Calculated properties

Q: What does rev-vdW-DF2 give for an adlayer of NH on Al-terminated θ-CuAl2(001) (1.46 nm² cell) (remark: not checked against measurements; lies above a mixture of thinner and denser layers in rev-vdW-DF2)?
A: The E_form per adsorbate (mean, 6.2 nm⁻², reference states NH3(g), H2(g)) is -1.39 eV and the E_form per adsorbate (mean, 8.2 nm⁻², reference states NH3(g), H2(g)) is -1.18 eV.

Q: What does r²SCAN+rVV10//rev-vdW-DF2 give for H-covered Ir(111) surface (atomic H adlayer) (slab area 1.03 × 10⁻¹⁴ cm² per cell)?
A: The mean energy of formation per adsorbate from H2(g) at 15.5 per nm² is -0.54 eV, the mean energy of formation per adsorbate from H2(g) at 17.4 per nm² is -0.51 eV, the mean energy of formation per adsorbate from H2(g) at 21.3 per nm² is -0.45 eV and the mean energy of formation per adsorbate from H2(g) at 23.3 per nm² is -0.42 eV.

Q: What does r²SCAN+rVV10//rev-vdW-DF2 give for SiCl on Co(0001) (slab area 0.85 × 10⁻¹⁴ cm² per cell) (remark: not checked against measurements; at best metastable in rev-vdW-DF2; a forced packing, past saturation; its magnetic state may differ from rev-vdW-DF2's)?
A: The mean energy of formation per adspecies at a surface density of 11.8 nm⁻², relative to SiH4(g), HCl(g) and H2(g) is -1.28 eV and the mean energy of formation per adspecies at a surface density of 12.9 nm⁻², relative to SiH4(g), HCl(g) and H2(g) is -0.90 eV.

Task: estimate the optB88-vdW//rev-vdW-DF2 result for an adlayer of CN on Al-terminated Al3Ta(110) (1.4 nm² cell) (remark: not checked against measurements; the surface itself rearranges; at best metastable in rev-vdW-DF2; lies above a mixture of thinner and denser layers in rev-vdW-DF2; may be far too high, as forms that rebuild the surface were set aside).
Answer: mean energy of formation per adspecies at a surface density of 8.6 nm⁻², relative to CH4(g), NH3(g) and H2(g) 2.31 eV

Q: What does RPBE//rev-vdW-DF2 give for an adlayer of atomic Si on Ni-terminated δ-Ni2Si(100) (axes b < a < c) (1.05 nm² cell) (remark: not checked against measurements; the surface itself rearranges)?
A: The E_form per adsorbate (mean, 19.1 nm⁻², reference states SiH4(g), H2(g)) is -0.02 eV.

Task: estimate the r²SCAN+rVV10//rev-vdW-DF2 result for F-covered Rh(111) surface (atomic F adlayer) (slab area 1.01 × 10⁻¹⁴ cm² per cell) (remark: the surface itself rearranges; the slab's lower magnetic state isn't used).
Answer: mean energy of formation per adsorbate from F2(g) at 17.9 per nm² -2.01 eV

Q: What does optB88-vdW//rev-vdW-DF2 give for an adlayer of atomic Cl on Si-terminated ZrSi2(021) (axes c < a < b) (0.92 nm² cell) (remark: not checked against measurements; the surface itself rearranges; may be far too high, as forms that rebuild the surface were set aside)?
A: The mean energy of formation per adsorbate from Cl2(g) at 9.8 per nm² is -2.06 eV and the mean energy of formation per adsorbate from Cl2(g) at 10.9 per nm² is -1.99 eV.

Task: estimate the rev-vdW-DF2 result for surface-bound CHC on the mixed Ru/Si-terminated (110) plane of RuSi with the CsCl crystal structure (slab area 0.97 × 10⁻¹⁴ cm² per cell) (remark: not checked against measurements; lies above a mixture of thinner and denser layers in rev-vdW-DF2).
Answer: E_form per adsorbate (mean, 8.2 nm⁻², reference states CH4(g), H2(g)) 3.84 eV

Q: What does rev-vdW-DF2 give for SiCl on Ru(0001) (slab area 1.02 × 10⁻¹⁴ cm² per cell) (remark: at best metastable in rev-vdW-DF2; a forced packing, past saturation)?
A: The mean energy of formation per adspecies at a surface density of 15.7 nm⁻², relative to SiH4(g), HCl(g) and H2(g) is -0.24 eV.

Task: estimate the RPBE//rev-vdW-DF2 result for F overlayer of adatoms on Al-terminated RuAl(100) (slab area 1.07 × 10⁻¹⁴ cm² per cell) (remark: not checked against measurements; the surface itself rearranges).
Answer: mean energy of formation per adsorbate from F2(g) at 11.2 per nm² -4.03 eV, mean energy of formation per adsorbate from F2(g) at 13.0 per nm² -3.94 eV and mean energy of formation per adsorbate from F2(g) at 14.9 per nm² -3.82 eV

Q: What does rev-vdW-DF2 give for an adlayer of atomic Cl on Mo(321) (1.11 nm² cell)?
A: The mean energy of formation per adsorbate from Cl2(g) at 0.9 per nm² is -3.28 eV, the mean energy of formation per adsorbate from Cl2(g) at 3.6 per nm² is -3.22 eV, the mean energy of formation per adsorbate from Cl2(g) at 5.4 per nm² is -3.10 eV, the mean energy of formation per adsorbate from Cl2(g) at 7.2 per nm² is -2.97 eV, the mean energy of formation per adsorbate from Cl2(g) at 9.0 per nm² is -2.80 eV and the mean energy of formation per adsorbate from Cl2(g) at 10.8 per nm² is -2.65 eV.

Q: What does r²SCAN+rVV10//rev-vdW-DF2 give for a layer of atomically adsorbed nitrogen on the (010) face of NiSi terminated by Ni and Si (indexed with b < a < c) (slab area 1.16 × 10⁻¹⁴ cm² per cell) (remark: not checked against measurements; the surface itself rearranges; may be too high, as it was run without spin)?
A: The mean energy of formation per adsorbate from N2(g) at 8.7 per nm² is -0.97 eV, the mean energy of formation per adsorbate from N2(g) at 10.4 per nm² is -0.82 eV, the mean energy of formation per adsorbate from N2(g) at 12.1 per nm² is -0.72 eV and the mean energy of formation per adsorbate from N2(g) at 13.9 per nm² is -0.60 eV.

Task: estimate the optB88-vdW//rev-vdW-DF2 result for an adlayer of CH2CHCH2 on the Si-terminated (111) surface of CoSi2 (slab area 1.12 × 10⁻¹⁴ cm² per cell) (remark: not checked against measurements; the surface itself rearranges; a forced packing, past saturation).
Answer: E_form per adsorbate (mean, 9.0 nm⁻², reference states CH4(g), H2(g)) 3.61 eV

Task: estimate the RPBE//rev-vdW-DF2 result for an overlayer of Cl atoms on C49-TiSi2(021) (Si termination, a < c < b) (slab area 1.36 × 10⁻¹⁴ cm² per cell) (remark: not checked against measurements).
Answer: mean energy of formation per adsorbate from Cl2(g) at 0.7 per nm² -1.94 eV, mean energy of formation per adsorbate from Cl2(g) at 3.7 per nm² -1.88 eV, mean energy of formation per adsorbate from Cl2(g) at 5.2 per nm² -1.86 eV and mean energy of formation per adsorbate from Cl2(g) at 7.4 per nm² -1.77 eV

Task: estimate the r²SCAN+rVV10//rev-vdW-DF2 result for I overlayer of adatoms on Si-terminated Mo3Si(110) (slab area 1.35 × 10⁻¹⁴ cm² per cell) (remark: not checked against measurements; lies above a mixture of thinner and denser layers in rev-vdW-DF2).
Answer: mean energy of formation per adsorbate from I2(g) at 2.2 per nm² -1.53 eV, mean energy of formation per adsorbate from I2(g) at 3.0 per nm² -1.54 eV and mean energy of formation per adsorbate from I2(g) at 3.7 per nm² -1.57 eV

Task: estimate the optB88-vdW//rev-vdW-DF2 result for SiH/t-MoSi2(112), Si-terminated surface (slab area 1.24 × 10⁻¹⁴ cm² per cell) (remark: not checked against measurements; lies above a mixture of thinner and denser layers in rev-vdW-DF2).
Answer: E_form per adsorbate (mean, 2.4 nm⁻², reference states SiH4(g), H2(g)) -0.06 eV

Q: What does r²SCAN+rVV10//rev-vdW-DF2 give for an adlayer of SiH on the Si-terminated (110) surface of Mo5Si3 (slab area 1.01 × 10⁻¹⁴ cm² per cell) (remark: not checked against measurements)?
A: The E_form per adsorbate (mean, 1.0 nm⁻², reference states SiH4(g), H2(g)) is -0.55 eV, the E_form per adsorbate (mean, 6.0 nm⁻², reference states SiH4(g), H2(g)) is -0.52 eV, the E_form per adsorbate (mean, 8.0 nm⁻², reference states SiH4(g), H2(g)) is -0.44 eV, the E_form per adsorbate (mean, 9.9 nm⁻², reference states SiH4(g), H2(g)) is -0.35 eV, the E_form per adsorbate (mean, 10.9 nm⁻², reference states SiH4(g), H2(g)) is -0.30 eV and the E_form per adsorbate (mean, 11.9 nm⁻², reference states SiH4(g), H2(g)) is -0.22 eV.

Task: estimate the rev-vdW-DF2 result for a C5H5 overlayer on Si-terminated NiSi2(111) (slab area 1.54 × 10⁻¹⁴ cm² per cell) (remark: not checked against measurements; at best metastable in rev-vdW-DF2; a forced packing, past saturation).
Answer: E_form per adsorbate (mean, 6.5 nm⁻², reference states CH4(g), H2(g)) 6.57 eV

Q: What does r²SCAN+rVV10//rev-vdW-DF2 give for chlorine adatom layer on the CoAl(110) surface exposing both aluminum and cobalt (slab area 0.91 × 10⁻¹⁴ cm² per cell) (remark: not checked against measurements; the surface itself rearranges; the energy of spin polarization is rev-vdW-DF2's; the slab's lower magnetic state isn't used)?
A: The mean energy of formation per adsorbate from Cl2(g) at 11.0 per nm² is -1.97 eV.

Q: What does r²SCAN+rVV10//rev-vdW-DF2 give for a N(CH3)2 adsorbate layer on Si-terminated IrSi(011), indexed with b < a < c (slab area 1.57 × 10⁻¹⁴ cm² per cell) (remark: not checked against measurements)?
A: The mean energy of formation per adspecies at a surface density of 4.4 nm⁻², relative to CH4(g), NH3(g) and H2(g) is 0.94 eV and the mean energy of formation per adspecies at a surface density of 5.1 nm⁻², relative to CH4(g), NH3(g) and H2(g) is 1.01 eV.

Q: What does r²SCAN+rVV10//rev-vdW-DF2 give for an adlayer of atomic Al on Pt(111) (1.29 nm² cell) (remark: not checked against measurements)?
A: The adsorbate formation energy averaged over the layer, 14.8 nm⁻², taking Al(s) as the zero of energy for Al is -1.18 eV and the adsorbate formation energy averaged over the layer, 15.5 nm⁻², taking Al(s) as the zero of energy for Al is -1.01 eV.

Task: estimate the rev-vdW-DF2 result for N-terminated ε-TaN(10-11) covered with atomic chlorine (slab area 1.12 × 10⁻¹⁴ cm² per cell) (remark: not checked against measurements; the surface itself rearranges; at best metastable in rev-vdW-DF2; a forced packing, past saturation).
Answer: mean energy of formation per adsorbate from Cl2(g) at 14.3 per nm² -1.37 eV

Q: What does RPBE//rev-vdW-DF2 give for hydrogen adatom layer on the RhAl(110) surface exposing both aluminum and rhodium (slab area 1.01 × 10⁻¹⁴ cm² per cell) (remark: not checked against measurements)?
A: The mean energy of formation per adsorbate from H2(g) at 15.8 per nm² is -0.13 eV, the mean energy of formation per adsorbate from H2(g) at 17.8 per nm² is -0.04 eV, the mean energy of formation per adsorbate from H2(g) at 21.8 per nm² is 0.09 eV and the mean energy of formation per adsorbate from H2(g) at 23.7 per nm² is 0.15 eV.